According to rev-vdW-DF2//r2SCAN+rVV10, the reaction Si3H8(g) + H* → SiH3* + Si2H6(g) (exchange with a surface group; the molecule's Si atom gives one of its own H atoms to the leaving group, and takes the surface's) at a surface Si atom at a step's edge on H-covered Si(001)-2×1 with unrebonded SB steps (lateral cell area of 4.73 nm²) (remark: not checked against measurements) has a precursor-state adsorption energy before reaction (negative = bound) of -0.37 eV, a reaction energy with both reactants and products at infinite separation of -0.09 eV, a reaction energy ΔE, separated reactants → adsorbed products (before desorption) of -0.37 eV and an energy cost of desorbing the gaseous product from the surface of 0.28 eV.
According to RPBE//r2SCAN+rVV10, the etch step (*O)3SiF + H2O(g) → (*O)2SiF(OH) + *OH (H2O breaking the Si-O back bond) on α-cristobalite SiO2(101) slab terminated with F at an areal density of 4.9 nm⁻² (1.63 nm² slab model) (remark: not checked against measurements) has an adsorption energy of the pre-reaction complex (negative if exothermic) of 0.05 eV, an E(product) − E(separated reactants) of 0.96 eV and a ΔE_rxn (separated reactants → product, best site found) of 0.27 eV.